First-principles data

- tetragonal Ba2H2BrCl (#99): r2SCAN + SOC valence-band spin-splitting energy 7 meV, spin-splitting parameter α of the valence band 0.06 eV Å, spin splitting of the conduction band 0.00 meV
- C12H13NO2 (P21): r2SCAN+rVV10 bulk modulus 10 GPa
- orthorhombic gold tin sulfide (Au2SnS3) (#36): r2SCAN+rVV10 average Bader volume of Au 26.6 Å3, average Bader volume of Sn 18.3 Å3, average Bader volume of S 25.9 Å3
- tetragonal rhodium palladium indium carbide (Rh4Pd2In2C) (#123): r2SCAN meta-GGA reflectance at 450 nm 57 %, reflectance at 550 nm 63 %, reflectance at 633 nm 67 %, reflectance at 650 nm 68 %
- rock-salt SrS (#225): r2SCAN+rVV10 calculated Eg^dir 3.33 eV [observed: smallest direct gap = 4.83 eV (NaCl structure, 2 K, at X)]
- monoclinic Ta-Pd-Al compound TaPd8Al2 (#12): r2SCAN meta-GGA free-carrier plasma energy without interband screening 3.56 eV, minimum Drude plasma frequency over polarization directions 3.08 eV, opaque-surface solar absorptance α_sol 40 %, T_vis of a 10 nm film 17 %, width of the hyperbolic frequency range 0.00 eV, mean interband ε″ (800–2500 nm) 39
- tetragonal calcium rhodium copper germanide (Ca2RhCu3Ge4) (#115): r2SCAN meta-GGA maximum ρλ over the transport axes 32.6 ×10⁻¹⁶ Ω m²
- Y2In3Si2 (C2/m): r2SCAN meta-GGA elastic tensor component C44 59.3 GPa, elastic tensor component C55 44.8 GPa, elastic tensor component C66 40.6 GPa, elastic tensor component C15 2.4 GPa, elastic tensor component C25 -3.4 GPa, elastic tensor component C35 11.5 GPa
- AuSn2Te (R-3m): r2SCAN+rVV10 density of states at the Fermi level with spin-orbit coupling 0.42 per eV per atom
- CaAgTeF (P4/nmm): r2SCAN meta-GGA B/G 2.22, speed of sound (longitudinal) 3.98 km/s, transverse sound velocity 2.11 km/s, vm 2.36 km/s, θD 256 K, minimum lattice thermal conductivity κ_min 0.60 W/mK
- orthorhombic barium cerium gold selenide (BaCeAuSe3) (#63): r2SCAN+rVV10 heat of formation -1.76 eV per atom
- dittmarite-type NH4MnPO4·H2O: r2SCAN+U+rVV10 Mn quadrupolar coupling magnitude 7.15 MHz, Mn NQR frequency ν_NQR (highest line) 1.92 MHz, phosphorus electric field gradient (Vzz) -1.62 ×10²¹ V/m², P-site field-gradient asymmetry parameter 0.93
- monoclinic lanthanum palladium germanide (La3Pd2Ge4) (#12): r2SCAN meta-GGA maximum ρλ over the transport axes 45.1 ×10⁻¹⁶ Ω m²
- rhombohedral CsTl(BH4)2 (#166): r2SCAN meta-GGA B/G 2.23, speed of sound (longitudinal) 2.61 km/s, transverse sound velocity 1.38 km/s, vm 1.55 km/s, θD 188 K, minimum lattice thermal conductivity κ_min 0.50 W/mK
- orthorhombic lanthanum gallium selenide (La2GaSe) (#63): r2SCAN+rVV10 maximum ρλ over the transport axes 45.9 ×10⁻¹⁶ Ω m²
- MgZr4Co2In4 (P2/m): r2SCAN meta-GGA calculated band-gap energy 0.00 eV